Simulation summary

crystal; space group; case; theory; remark; result
PtB; P6₃/mmc, No. 194; -; PBEsol+SOC; -; lowest optical-branch frequency at the BZ center (negative for an imaginary mode) 119.4 cm-1
Rb₄Li₂BiSb; Amm2, No. 38; -1.5% uniaxial strain along [001]; HSE12; -; lowest optical-branch frequency at the BZ center (negative for an imaginary mode) 41.41 cm-1
CuHg₂BS₄; I-4, No. 82; +1.5% uniaxial strain along [100]; DFT-PBEsol; -; lowest optical-branch frequency at the BZ center (negative for an imaginary mode) 33.86 cm-1
orthorhombic Sb2Se3; Pnma; -3% biaxial strain in the (010) plane, other dimensions held; HSE06+D3; -; lowest optical-branch frequency at the BZ center (negative for an imaginary mode) 20.93 cm-1
TiPtSi; F-43m, No. 216; at 8 GPa; DFT-PBEsol; -; "lowest optical-branch frequency at the BZ center (negative for an imaginary mode) 279.2 cm-1; average κL at 300 K 42.66 W/m-K; κl,avg (300 K, no isotope scattering) 44.87 W/m-K"
CsMg₄PAs₂; P4/mmm, No. 123; -2% biaxial strain in the (100) plane; vdW-DF3-opt1; -; lowest optical-branch frequency at the BZ center (negative for an imaginary mode) 54.34 cm-1
LaPt2Zn3; P6/mmm; -; PET-MAD-S 1.6 (machine-learned potential); -; lowest optical-branch frequency at the BZ center (negative for an imaginary mode) 83.52 cm-1
Ti₄Mo₃Cu; Pmmm, No. 47; -; DFT-PBEsol; -; "lowest optical-branch frequency at the BZ center (negative for an imaginary mode) 107.4 cm-1; EPC constant λ 0.760; mean free path of electrons at 300 K 2.712 nm"
Cs4AuI2Cl; P2/m; -; DFT-PBEsol; -; "lowest optical-branch frequency at the BZ center (negative for an imaginary mode) 20.09 cm-1; average high-frequency dielectric constant 3.049; directionally averaged long-wavelength refractive index 1.746"
RuGa₂; Fddd, No. 70; at 4.5 GPa; PET-OMat-S (machine-learned potential); -; lowest optical-branch frequency at the BZ center (negative for an imaginary mode) 78.60 cm-1
Ba2SrInC; P4/mmm; -; MACE-MPA-0 (machine-learned potential); -; lowest optical-branch frequency at the BZ center (negative for an imaginary mode) 23.64 cm-1
Sc₂AlN₃; C2/m, No. 12; +1.5% shear strain between [010] and [100]; DFT-r2SCAN; -; lowest optical-branch frequency at the BZ center (negative for an imaginary mode) 73.77 cm-1
MoSi2-type Cr₂Al; -; -0.8% biaxial strain in the (110) plane; DFT-r2SCAN; -; lowest optical-branch frequency at the BZ center (negative for an imaginary mode) 235.8 cm-1
SrMg2P2; I4/mmm; -; DFT-HSE06; -; lowest optical-branch frequency at the BZ center (negative for an imaginary mode) 48.33 cm-1
MgHgZnS3; Cm; -; PET-OMAD-S (machine-learned potential); -; "lowest optical-branch frequency at the BZ center (negative for an imaginary mode) 42.58 cm-1; average κL at 300 K 2.656 W/m-K; κl,avg (300 K, no isotope scattering) 2.689 W/m-K"
GeH₃Cl; Cmc2₁, No. 36; at 4 GPa; HSE06+D3; -; lowest optical-branch frequency at the BZ center (negative for an imaginary mode) 67.43 cm-1
Mn₂Pt₃; I4/mmm, No. 139; -; PET-OMat-S (machine-learned potential); not the ground state; lowest optical-branch frequency at the BZ center (negative for an imaginary mode) 65.17 cm-1
In₃Te₄; R-3m, No. 166; -1% biaxial strain in the (0001) plane; rVV10; -; lowest optical-branch frequency at the BZ center (negative for an imaginary mode) 17.23 cm-1
Pt₄AgTiCu₄; Pmmm, No. 47; -; DFT-PBEsol; -; lowest optical-branch frequency at the BZ center (negative for an imaginary mode) 44.78 cm-1
HgZn4Te5; I-4m2; at 2 GPa; DFT-HSE06; -; lowest optical-branch frequency at the BZ center (negative for an imaginary mode) 25.72 cm-1
InGa₃Sb₃As; Pmm2, No. 25; +1.5% uniaxial strain along [100]; SOGGA; -; lowest optical-branch frequency at the BZ center (negative for an imaginary mode) 35.01 cm-1
Fr₂WOCl₅; I4mm, No. 107; +3% biaxial strain in the (001) plane, other dimensions held; DFT-PBEsol; -; lowest optical-branch frequency at the BZ center (negative for an imaginary mode) 14.62 cm-1
HgCd₃S₃Se; R3m, No. 160; -; DFT-HSE06; -; lowest optical-branch frequency at the BZ center (negative for an imaginary mode) 25.50 cm-1
ZrCo2As2; I4/mmm; on the lattice of ZrCo2P2; MACE-MPA-0 (machine-learned potential); -; lowest optical-branch frequency at the BZ center (negative for an imaginary mode) 132.4 cm-1